formula & space group & system & method & remark & result \\
\hline
the reaction TaNBr3* → TaNBr2* + Br* on N-terminated ε-TaN(10-11) & - & - & r2SCAN+rVV10//rev-vdW-DF2 & this method puts whole depositions too far uphill & ΔE$_{rxn}$ (species adsorbed separately) -0.75 eV \\
amorphous InGaZnO4 & - & O atom (bonded to 1 In, 1 Ga and 2 Zn; 2.98 Å from the defect) at interstitial H (charge -1; as H on metal; nearest metals Zn at 1.6 Å, In at 1.9 Å, Zn at 2.6 Å, Ga at 3.0 Å and In at 3.3 Å) & r2SCAN & such values missed their lab check; a learned potential made the glass; usually not the lowest form at this charge & ¹⁷O quadrupolar coupling constant C_Q 2.21 MHz; electric field gradient asymmetry parameter 0.09 \\
the reaction CH3C(C)C(CH)CH3* → CH3C(C)C(C)CH3* + H* on Ru/Si-terminated CsCl-type RuSi(110) & - & - & r2SCAN+rVV10//rev-vdW-DF2 & not checked against measurements & ΔE$_{rxn}$ (species adsorbed separately) 0.04 eV \\
bare monoclinic ZrO2(-111) & - & C atom (bonded to H and 2 C; one of 3 alike) of intact adsorbed pyridine, coverage 0.75 per nm² & PBEsol ΔSCF on r2SCAN+rVV10 geometries & its lab check passed, but had no case like this & C 1s core-electron binding energy (CEBE) from the adsorbate-free substrate's vacuum level on a scale anchored to one measured line 290.85 eV \\
the reaction CH4* → CH3* + H* on Al/Rh-terminated RhAl(110) & - & - & RPBE//rev-vdW-DF2 & - & activation energy from the adsorbed reactant 1.10 eV; apparent activation energy relative to the gas-phase reactant 1.16 eV \\
monoclinic HfO$_2$ & - & carbon at the oxygen position (C$_{O}$), on the O site with 3 Hf neighbours at a mean 2.08 Å, net spin 1 μB at charge +1 and 0 μB at charge 0, in a metastable form at charge 0 & HSE06 & it has rearranged away from the named sites; one charge is never the lowest (negative U); such values missed their lab check & emission linewidth at 0 K for electron capture by the +1 charge state 0.42 eV \\
gas-phase reaction Ge(NMe2) → Ge + NMe2 & - & - & PBE0-D3(BJ) & - & R(Ge-N_LG) in the reactant, LG = leaving group 1.818 Å; sum of Wiberg-Mayer bond orders to the leaving ligand 1.25; relaxed stretching force constant of the bond being broken 364 N/m; sum of Bader atomic charges over the leaving ligand in the reactant -0.49 e; ΔE$_{elec}$ for dissociation into unrelaxed fragments 320 kJ/mol \\
cubic CoSi$_2$ & Fm$\bar{3}$m, #225 & fluorite-type structure, under a constant hydrostatic pressure of 4 GPa, in tension along [100], other stresses relaxed, stress and strain counted from the hydrostatic state & r2SCAN & run without spin, though a magnetic state lies lower at the highest stress; past the first instability in r2SCAN & ε$_{trans}$ along [010] at ε$_{axial}$ = +60% -10.6 %; ε$_{trans}$ along [010] at ε$_{axial}$ = +62.5% -10.7 %; ε$_{trans}$ along [010] at ε$_{axial}$ = +65% -10.8 %; ε$_{trans}$ along [010] at ε$_{axial}$ = +67.5% -10.9 % \\
O-deficient site (V_O) with added F close to the a-SiO$_2$/a-InGaZnO$_4$ interface & - & 1.6 Å into the amorphous SiO2 from interface 1 & r2SCAN & one site in one model; a nearby site is lower; a lower state of another sort isn't counted; includes a wider rearrangement of the stack; not checked against measurements & E$_b$(F) at constant q = +1 (vs. free F atom, E$_b$ > 0 means bound) 7.89 eV \\
reaction SiH3SiHSiH3* → SiH3SiH* + SiH3* on Si/Ti-terminated C54-TiSi2(131) (axes a < b < c) & - & - & r2SCAN+rVV10//rev-vdW-DF2 & not checked against measurements; an adsorbate has partly split & ΔE$_{rxn}$ (species adsorbed separately) -0.87 eV \\
the gas-phase ion-pair formation e⁻ + Ru(dmae) → Ru⁻ + dmae⁺ (rearranged) + e⁻ & - & dmae: 2-dimethylaminoethoxo & PBE0-D3(BJ)//ωB97X-D3(BJ) & not checked against measurements; a ground state's spin is unsure; an atom's spin-orbit lowering may be too small & thermochemical threshold at 0 K 7.21 eV \\
Pt on Al(111) in pseudomorphic registry & - & - & r2SCAN+rVV10 & - & biaxial misfit strain relative to the film's own fcc (111) plane (tensile positive) 1.6 % \\
the gas-phase dissociative ionization e⁻ + GaCl(OEt) → GaCl⁺ + OEt + 2 e⁻ & - & - & PBE0-D3(BJ)//ωB97X-D3(BJ) & not checked against measurements; a structure keeps a stray imaginary mode & thermochemical threshold at 0 K 11.20 eV \\
4H-SiC & P6$_3$mc, #186 & titanium interstitial (Ti$_{i}$), 4H polytype, charge +2, spin 1, about C3v symmetry, nucleus: Si with 4 C at 1.84 to 1.97 Å and 1 Ti at 2.52 Å, 2.52 Å from the atom with the most spin, mean of 3 alike & PBEsol on HSE06 geometries & - & atomic spin population (Voronoi partitioning) 0.034 electrons \\
amorphous Al$_2$O$_3$ surface bearing 7.2 OH groups per nm² & - & reaction C4H7O2* + H* → nPrCOOH at a full inhibitor layer of butanoic acid (bound by nPrCOOH + OH* → C4H7O2* + H2O; 4.5 per nm²), 1.11 nm² cell & r2SCAN+rVV10 & one patch of a glass that a learned potential made; the slab has a lower form & Bader partial charge on the reacting H atom in the transition-state structure 0.69 e \\
Mg5Hg3 & P63/mcm & r2SCAN structure & HSE06 + Boltzmann transport with a constant mean free path & the same calculation in r2SCAN missed its lab check & ordinary low-field Hall coefficient R$_H$ for B ∥ a at 295 K (negative for electrons) 4.89 ×10⁻¹⁰ m³/C; normal Hall coefficient at 295 K in a weak magnetic field parallel to c (negative for n-type conduction) 3.69 ×10⁻¹⁰ m³/C; low-field ordinary Hall constant at 295 K, averaged over field directions (positive if hole-like) 4.49 ×10⁻¹⁰ m³/C \\
adsorbed SiHOH on W(110) & - & - & r2SCAN+rVV10//rev-vdW-DF2 & the same calculation in rev-vdW-DF2 missed its lab check & formation energy referenced to gas-phase H$_2$O, SiH$_4$ and H$_2$ -3.12 eV \\
methylated amorphous SiO2 (a model of SiOCH), with 2.8 Si-CH3 and 1.4 OH per nm² & - & reaction RuCpEt(CO)2 → Ru(C5H5)Et(CO)* + CO (RuCpEt(CO)2 = dicarbonyl(cyclopentadienyl)(ethyl)ruthenium) at a full inhibitor layer of (dimethylamino)trimethylsilane (bound by SiMe3(NMe2) + H* → SiC3H9* + C2H7N; 0.7 per nm²), 1.45 nm² cell & HSE06-D3(BJ)//r2SCAN+rVV10 & not checked against measurements; one patch of a glass that a learned potential made; the separated products may be too high; the slab may have a lower form & reaction energy to the fully separated products, referenced to the separated reactants 1.63 eV \\
sixth intermediate in the aqueous cleavage of the Si-N bond of Si(NH2)2(OH)-N(SiH3)2 (a cluster model of silicon nitride) by water (helped by H3PO4) & - & 3 further explicit waters, etchant at 1 mol/L, associative path; at this point: adduct & ωB97M-V/SMD//B3LYP-D4 & - & Si-N Wiberg bond order (bond to the leaving group) 0.62; IAO partial charge of the central Si 1.75 e; IAO partial charge of the leaving nitrogen atom -1.33 e \\
wurtzite-type GaN with calcium substituted on 8.33% and germanium on 8.33% of the cation sites & - & stress-free, one quasi-random Ga40Ca4Ge4N48 cell, uniform polarization reversal through the layered hexagonal structure & r2SCAN+rVV10 & - & volume per cation site (TS) 22.71 Å³; c/a ratio at the transition state 1.370; calculated band gap E$_g$ (at the transition state) 1.5 eV \\
amorphous In-Zn mixed oxide with a molar In-to-Zn ratio of 1:1 & - & O atom (bonded to 4 In; 2.73 Å from the defect) at interstitial H (charge -1; as H on metal; nearest metals Zn at 1.7 Å, In at 1.8 Å, In at 3.1 Å, Zn at 3.1 Å and In at 3.3 Å) & r2SCAN & not checked against measurements; a learned potential made the glass; usually not the lowest form at this charge; includes a lasting rearrangement of the glass; without the cell's charged background, about 0.2 eV higher per unit of positive charge; with the core hole its sign may differ & initial-state oxygen 1s core-electron binding energy minus its mean value in the film without defects 0.09 eV; initial-state ΔBE(O 1s) vs. the same atom without the defect 0.14 eV \\
bare Mo(110) slab & - & reaction SiH2(NEt2)2 → C8H21N2Si* + H* (by C-H scission; SiH2(NEt2)2 = bis(diethylamino)silane), 1.12 nm² cell, gas at 10 Pa & transition-state theory on r2SCAN+rVV10 & this method missed its lab check on sticking probabilities; crowded by its periodic images; with estimated vibrations & log10 of the net rate per site in s⁻¹ at 150 °C, for this reaction in the absence of competing ones 4.3; log10 of the net rate per site in s⁻¹ at 250 °C, for this reaction in the absence of competing ones 4.2; log10 of the net rate per site in s⁻¹ at 350 °C, for this reaction in the absence of competing ones 4.2; log10 of the net rate per site in s⁻¹ at 450 °C, for this reaction in the absence of competing ones 4.2 \\
Al3Sc & Pm-3m & free-standing 0.61 nm diameter [111] nanowire, 12 atoms per repeat, as Al9Sc3 & r2SCAN & not checked against measurements; magnetic here, unlike the bulk, perhaps spuriously & E − E$_{bulk}$ per atom at 0 K 1.244 eV/atom; excess energy per unit nominal surface area at 0 K 1.77 J/m^2 \\
Si(ads) on Ru(0001) predosed with F to 11.8 atoms per nm² & - & 1.02 nm² cell & r2SCAN+rVV10//rev-vdW-DF2 & the same calculation in rev-vdW-DF2 missed its lab check on clean surfaces & reaction energy of formation from gaseous SiH$_4$ and gaseous H$_2$ 0.15 eV; coverage-induced change in adsorption energy from the clean surface (positive if weaker) 1.45 eV \\
the gas-phase dissociative ionization e⁻ + Cr(acac) → Cr + acac⁺ (rearranged) + 2 e⁻ & - & acac: acetylacetonato & ωB97M-V//ωB97X-D3(BJ) & not checked against measurements & thermochemical threshold at 0 K 11.77 eV \\
Hf$_{0.5}$Zr$_{0.5}$O$_2$:Al (Pca2₁, 18.8% cation-site substitution, 4.69% of O sites vacant for charge balance) & - & stress-free, one quasi-random Hf13Zr13Al6O61 cell & PBEsol & not checked against measurements & Hill-averaged bulk modulus 172 GPa; arithmetic mean of the Voigt and Reuss shear moduli 82 GPa \\
gas-phase reaction La(OtBu)3 + H2O → La(OH)(OtBu)2 + tBuOH & - & - & PBE0-D3(BJ) & not checked against measurements & ΔH_298K for the reaction 12.1 kJ/mol; entropy of reaction, ΔS$_{rxn}$ (T = 298 K, P = 1 bar) 43 J/(mol K) \\
amorphous Al$_2$O$_3$ film on amorphous InGaZnO$_4$ & - & In atom (bonded to 4 O at 2.05 to 2.18 Å and 1 N at 2.19 Å; bonded to the added N; 1.0 Å into the amorphous InGaZnO4 from the interface) at an O vacancy with added N (charge +2; spin moment 1 μB; 2.6 Å into the amorphous InGaZnO4 from the interface) in a stack & r2SCAN ΔSCF on HSE06 geometries & atoms' shifts narrowly missed their lab check; one small model of the interface; the mean of any spin-split line; includes a wider rearrangement of the stack; atoms move off their sites & In 3d chemical shift relative to the same atom in the absence of the defect -0.14 eV \\
HF/t-MoSi$_2$(112) (Si-terminated) & - & - & optB88-vdW//rev-vdW-DF2 & the same calculation in rev-vdW-DF2 missed its lab check on binding energies & harmonic-oscillator adsorption free energy at 10 Pa, 200 °C 0.65 eV; harmonic-oscillator adsorption free energy at 10 Pa, 300 °C 0.83 eV; harmonic-oscillator adsorption free energy at 10 Pa, 400 °C 1.02 eV \\
diamond (C) & - & sulfur on a lattice site (S$_{C}$), charge +1, 1 unpaired electron, no free-carrier scattering, 1e20 defects/cm³ & HSE06 (partly with r2SCAN force constants) + T-matrix and Boltzmann transport & the same calculation in r2SCAN missed its lab check on dopants that give free carriers; leaves out scattering by the defect's spin or reorientation; from a small supercell, whose images affect the defect strongly; the force constants are rough & avg. phonon-defect scattering rate (ΔIFC only, f = 4 THz) 0.75 ns⁻¹; avg. phonon-defect scattering rate (ΔIFC only, f = 6 THz) 4.4 ns⁻¹; avg. phonon-defect scattering rate (ΔIFC only, f = 8 THz) 18 ns⁻¹; avg. phonon-defect scattering rate (ΔIFC only, f = 12 THz) 170 ns⁻¹; avg. phonon-defect scattering rate (ΔIFC only, f = 16 THz) 160 ns⁻¹; avg. phonon-defect scattering rate (ΔIFC only, f = 24 THz) 78 ns⁻¹ \\
cubic Dy$_2$O$_3$ & - & aluminum at the dysprosium position (Al$_{Dy}$), on the 8a site with 6 O neighbours at a mean 2.28 Å & r2SCAN with HSE06 band edges + a polaron self-interaction correction & - & zero-phonon line (ZPL) for electron capture at q = +1 4.41 eV; reorganisation energy λ for electron capture by a centre of charge +1 1.31 eV; ⟨ħω⟩ (e⁻ capture, initial q = +1) 56 meV; Huang–Rhys factor S (lower bound, electron capture, q = +1) 23.5; classical barrier for electron capture by multiphonon emission at a center of charge +1 1.82 eV; emission linewidth at room temperature for electron capture by the +1 charge state 0.72 eV \\
individual Pt atom on a free-standing 1H-MoSe$_2$ monolayer in which O occupies one Se site of the upper Se plane & - & at the transition state for passing through & r2SCAN+rVV10 & - & energy cost of deforming the sheet 5.55 eV \\